Simulation summary

* Br2CoO3Sb2 in P-1, No. 2: r2SCAN+U+rVV10 stiffness coefficient c11 87.3 GPa, stiffness coefficient c12 32.3 GPa, stiffness coefficient c13 19.7 GPa, stiffness coefficient c22 58.6 GPa, stiffness coefficient c23 12.4 GPa, stiffness coefficient c33 28.2 GPa
* Au2BaSe2 in I41/amd, No. 141: r2SCAN+rVV10 (remark: elastically unstable) stiffness coefficient c11 65.7 GPa, stiffness coefficient c12 6.7 GPa, stiffness coefficient c13 24.4 GPa, stiffness coefficient c33 97.2 GPa, stiffness coefficient c44 -1.1 GPa, stiffness coefficient c66 3.6 GPa
* La4SnTeSe2 in Imma: r2SCAN+rVV10 stiffness coefficient c11 106 GPa, stiffness coefficient c12 66.2 GPa, stiffness coefficient c13 15.3 GPa, stiffness coefficient c22 108 GPa, stiffness coefficient c23 17.7 GPa, stiffness coefficient c33 157 GPa
* Sr2CoF6 in P21/c: r2SCAN+U stiffness coefficient c11 39.2 GPa, stiffness coefficient c12 38.6 GPa, stiffness coefficient c13 28.9 GPa, stiffness coefficient c22 102 GPa, stiffness coefficient c23 49.0 GPa, stiffness coefficient c33 82.0 GPa